CuAu-ordered InGaSb2 in P-4m2, No. 115; PET-MAD-S 1.6+D3(BJ) (machine-learned potential); highest zone-centre vibration of the computed cell: 207.0 cm⁻¹; energy of mixing from InSb and GaSb in the F-43m structure: 20.43 meV/atom